Computed values

Within r2SCAN meta-GGA, the recoil ejection of AlF from the surface of initially bare α-Al2O3(0001), then modified (O replaced by 2 F: 5.1 per nm²) (kick along the outward normal to the group AlF as a whole with ligands that it shared with its neighbours, which has 2 Al-O, 2 Al-F and 1 F-Al bonds to the surface and whose Al lies 1.70 Å below the highest atom, 1.37 nm² cell at 0 K) is found to have a ⟨d(Al-O)⟩ to the surface before the kick of 1.79 Å, a ⟨d(Al-F)⟩ to the surface before the kick of 1.87 Å, an initial length of the F–Al bond to the surface of 1.88 Å, an Al-F interatomic distance within the group, before the kick of 1.82 Å, a net Bader (AIM) charge on the group in the pre-recoil state of 1.66 e and a net Bader charge of the kicked aluminum atom prior to recoil of 2.52 e.